Q: What does hybrid DFT (HSE06) give for wurtsalt ZnZrN2 (space group P3m1)?
A: The C13 is 91.76 GPa, the C33 is 368.1 GPa, the C44 is 57.38 GPa, the Poisson's ratio (Hill) is 0.296, the longitudinal wave velocity of the polycrystalline aggregate is 7.122 km s⁻¹ and the aggregate shear-wave velocity V<sub>S</sub> is 3.831 km s⁻¹.

Q: What does rVV10 give for Cu<sub>2</sub>RhBr<sub>6</sub> (space group R-3) (on the lattice of Cu2RhCl6)?
A: The C13 is 45.56 GPa, the C33 is 74.40 GPa, the C44 is 9.16 GPa, the largest single-site spin moment (m<sub>max</sub>) is 0.255 μ_B and the Poisson's ratio (Hill) is 0.395.